Simulation summary

Q: What does r²SCAN+rVV10 give for ZrPoO (space group P4/nmm)?
A: The E(VB) − E(VB−1) is 0.00 eV.

Q: What does r2SCAN give for the potassium iridium fluoride K<sub>3</sub>IrF<sub>8</sub> (space group I4/mmm)?
A: The E(VB) − E(VB−1) is 0.00 eV.

Q: What does r²SCAN+rVV10 give for BaAsS2 (space group C2)?
A: The E(VB) − E(VB−1) is 0.82 eV.

Q: What does r²SCAN+rVV10 give for Tl<sub>2</sub>CuPSe<sub>4</sub> (space group I-4)?
A: The E(VB) − E(VB−1) is 0.68 eV.

Q: What does r2SCAN give for CuGaTeS (space group I2<sub>1</sub>2<sub>1</sub>2<sub>1</sub>)?
A: The E(VB) − E(VB−1) is 0.00 eV.

Q: What does r2SCAN give for the potassium indium fluoride KIn<sub>2</sub>F<sub>7</sub> (space group Immm)?
A: The E(VB) − E(VB−1) is 0.00 eV.

Task: estimate the r2SCAN result for Nd<sub>2</sub>(HPO<sub>3</sub>)<sub>3</sub>·H<sub>2</sub>O (space group P2<sub>1</sub>/c).
Answer: E(VB) − E(VB−1) 0.00 eV

Task: estimate the r2SCAN result for AuSbO<sub>4</sub> (space group C2/c).
Answer: E(VB) − E(VB−1) 0.00 eV

Q: What does r2SCAN give for the potassium barium beryllium fluoride K<sub>2</sub>BaBe<sub>2</sub>F<sub>8</sub> (space group R-3m)?
A: The E(VB) − E(VB−1) is 0.00 eV.

Task: estimate the r2SCAN result for PbAlIO<sub>6</sub> (space group P312).
Answer: E(VB) − E(VB−1) 1.25 eV

Q: What does r2SCAN give for barium dititanate (space group C2/m)?
A: The E(VB) − E(VB−1) is 0.30 eV.

Task: estimate the r2SCAN result for the niobium vanadium ruthenium antimonide NbVRu<sub>2</sub>Sb<sub>2</sub> (space group Pm).
Answer: E(VB) − E(VB−1) 0.00 eV